Simulation summary

Ir(acac)3* + O* → Ir(CH3C(O)CC(CH3)O)(acac)2* + OH* on Ir(111), acac: acetylacetonate
functional: harmonic transition-state theory on optB88-vdW//rev-vdW-DF2
remark: the same calculation in rev-vdW-DF2 missed its lab check on barriers; the barrier may be far too high, as the path may not begin at the reactant's lowest pose
common logarithm of the rate constant of the forward reaction in s⁻¹ per site, at 200 °C and unit coverages: 0.1
common logarithm of the rate constant of the forward reaction in s⁻¹ per site, at 300 °C and unit coverages: 2.5
common logarithm of the rate constant of the forward reaction in s⁻¹ per site, at 400 °C and unit coverages: 4.2
log10 of the backward rate constant in site⁻¹ s⁻¹ at 300 °C and unit coverages: -3.5

the reaction cyclo[C(C)CHCHCHCH]* → cyclo[C(C)CCHCHCH]* + H* on Ru(0001)
functional: harmonic transition-state theory on r2SCAN+rVV10//rev-vdW-DF2
remark: the same calculation in rev-vdW-DF2 missed its lab check on barriers
200 °C forward rate constant, log10(k/s⁻¹): 5.8
300 °C forward rate constant, log10(k/s⁻¹): 7.1
400 °C forward rate constant, log10(k/s⁻¹): 8.1
log10 of the backward rate constant in site⁻¹ s⁻¹ at 300 °C and unit coverages: 8.0

elementary step PH3* → PH2* + H* at the Ni/Si-terminated (111) surface of NiSi
functional: harmonic transition-state theory on r2SCAN+rVV10//rev-vdW-DF2
remark: the same calculation in rev-vdW-DF2 missed its lab check on barriers
200 °C forward rate constant, log10(k/s⁻¹): 10.1
300 °C forward rate constant, log10(k/s⁻¹): 10.5
400 °C forward rate constant, log10(k/s⁻¹): 10.8
log10 of the backward rate constant in site⁻¹ s⁻¹ at 300 °C and unit coverages: 1.4
log10 of the reaction probability per incident gas molecule at 300 °C: 0.0

the reaction SiHF3* → SiF3* + H* on Mo(110)
functional: harmonic transition-state theory on optB88-vdW//rev-vdW-DF2
remark: the same calculation in rev-vdW-DF2 missed its lab check on barriers; it probably has a faster way to split; no saddle, as the path falls straight to the products
200 °C forward rate constant, log10(k/s⁻¹): 12.2
300 °C forward rate constant, log10(k/s⁻¹): 12.2
400 °C forward rate constant, log10(k/s⁻¹): 12.2
log10 of the backward rate constant in site⁻¹ s⁻¹ at 300 °C and unit coverages: -0.2
log10 of the reaction probability per incident gas molecule at 300 °C: -0.8

reaction Rh(EtCp)* → Rh(cyclo[C(CHCH3)CHCHCHCH])* + H* on Rh(111) precovered with 4.0 N per nm², simulation cell of 1.01 nm² in the surface plane
functional: harmonic transition-state theory on optB88-vdW//rev-vdW-DF2
remark: the same calculation in rev-vdW-DF2 missed its lab check on clean surfaces' barriers
200 °C forward rate constant, log10(k/s⁻¹): 2.1
300 °C forward rate constant, log10(k/s⁻¹): 3.9
400 °C forward rate constant, log10(k/s⁻¹): 5.2
log10 of the backward rate constant in site⁻¹ s⁻¹ at 300 °C and unit coverages: 7.5

WCl5* + Si* → WCl4* + SiCl* on Si-terminated tetragonal WSi2(112)
functional: harmonic transition-state theory on RPBE//rev-vdW-DF2
remark: a lower path, on which other bonds change too, may exist; a reactant or product has no intact minimum
common logarithm of the rate constant of the forward reaction in s⁻¹ per site, at 200 °C and unit coverages: 2.1
common logarithm of the rate constant of the forward reaction in s⁻¹ per site, at 300 °C and unit coverages: 3.9
common logarithm of the rate constant of the forward reaction in s⁻¹ per site, at 400 °C and unit coverages: 5.2

AlH2(ads) → AlH(ads) + H(ads) on the W(110) surface
functional: harmonic transition-state theory on RPBE//rev-vdW-DF2
200 °C forward rate constant, log10(k/s⁻¹): 12.5
300 °C forward rate constant, log10(k/s⁻¹): 12.6
400 °C forward rate constant, log10(k/s⁻¹): 12.7
log10 of the backward rate constant in site⁻¹ s⁻¹ at 300 °C and unit coverages: 12.2

the reaction AlH2(iPr-amd)* → AlH(iPr-amd)* + H* on Al/Ni-terminated NiAl(110), iPr-amd: N,N'-diisopropylacetamidinate
functional: harmonic transition-state theory on rev-vdW-DF2
remark: this method missed its lab check on barriers
200 °C forward rate constant, log10(k/s⁻¹): 12.9
300 °C forward rate constant, log10(k/s⁻¹): 13.0
400 °C forward rate constant, log10(k/s⁻¹): 13.1
log10 of the backward rate constant in site⁻¹ s⁻¹ at 300 °C and unit coverages: 11.5
log10 of the reaction probability per incident gas molecule at 300 °C: 0.0

surface step NH3* + F* → NH2* + HF* on the (111) face of copper
functional: harmonic transition-state theory on optB88-vdW//rev-vdW-DF2
remark: the same calculation in rev-vdW-DF2 missed its lab check on barriers
common logarithm of the rate constant of the forward reaction in s⁻¹ per site, at 200 °C and unit coverages: 5.3
common logarithm of the rate constant of the forward reaction in s⁻¹ per site, at 300 °C and unit coverages: 6.4
common logarithm of the rate constant of the forward reaction in s⁻¹ per site, at 400 °C and unit coverages: 7.3
log10 of the backward rate constant in site⁻¹ s⁻¹ at 300 °C and unit coverages: 12.1

the reaction SiBrI* → SiBr* + I* on Si-terminated HfSi(210) (axes b < c < a)
functional: harmonic transition-state theory on RPBE//rev-vdW-DF2
200 °C forward rate constant, log10(k/s⁻¹): 11.1
300 °C forward rate constant, log10(k/s⁻¹): 11.4
400 °C forward rate constant, log10(k/s⁻¹): 11.6
log10 of the backward rate constant in site⁻¹ s⁻¹ at 300 °C and unit coverages: 9.6

the reaction MoO2Cl2* → MoO2Cl* + Cl* on Si-terminated hexagonal MoSi2(10-11)
functional: harmonic transition-state theory on rev-vdW-DF2
remark: this method missed its lab check on barriers
200 °C forward rate constant, log10(k/s⁻¹): 10.4
300 °C forward rate constant, log10(k/s⁻¹): 10.7
400 °C forward rate constant, log10(k/s⁻¹): 11.0
log10 of the backward rate constant in site⁻¹ s⁻¹ at 300 °C and unit coverages: 6.4
log10 of the reaction probability per incident gas molecule at 300 °C: 0.0

Mo(NH2)I2* dissociation to Mo(NH)I2* and H* on the Mo/N termination of β-Mo2N(001)
functional: harmonic transition-state theory on rev-vdW-DF2
remark: this method missed its lab check on barriers; the program warned about an electronic state
200 °C forward rate constant, log10(k/s⁻¹): 1.0
300 °C forward rate constant, log10(k/s⁻¹): 3.2
400 °C forward rate constant, log10(k/s⁻¹): 4.8
log10 of the backward rate constant in site⁻¹ s⁻¹ at 300 °C and unit coverages: 1.2